Computed values

Q: What does PBE+D4 give for ordered Al0.5Ga0.5Cl3 in C2, No. 5?
A: The harmonic mean of the directional hole effective masses is 1.676 m_0.

Task: estimate the r²SCAN result for the (100) facet of Ti4CN in Cmmm, No. 65 (film 10.6 angstroms in thickness).
Answer: mean density of states in a window of roughly ±0.2 eV centred on EF 0.833 states/eV per atom

Q: What does r²SCAN give for a Pd-for-Ru substitution in RuNiSi4 in P4/mmm, No. 123 (site fraction 1/4) (remark: doubtful: it includes the strain energy of another functional's geometry)?
A: The energy of substitution is 0.19 eV.

Q: What does LDA give for an O-for-C substitution (next to 3 Nb and 2 Ta) in ordered Ta0.5Nb0.5C in P-6m2, No. 187 (site fraction 1/16) (remark: doubtful)?
A: The energy of substitution is -2.88 eV.

Q: What does MS2 give for a neutral Ga monovacancy in ZnScGaO4 in R3m, No. 160 (supercell size: 28 atoms)?
A: The total magnetization of the cell is 3 Bohr magnetons and the largest atomic spin magnetic moment is 0.331 Bohr magnetons.

Task: estimate the GGA-PBE result for the (110) facet of ordered PbS0.4Se0.6 in C2/m, No. 12 (film 8.2 angstroms in thickness).
Answer: calculated VBM–CBM gap 1.06 eV

Q: What does optB88-vdW give for TaPtAs2Br2 in Pm?
A: The mean density of states in a window of roughly ±0.2 eV centred on EF is 0.384 states/eV per atom.

Q: What does r²SCAN give for the (010) facet of ordered Ge0.5Si0.5O2 in Cmmm, No. 65 (film 15.3 angstroms in thickness)?
A: The E_surf is 1.28 J/m^2.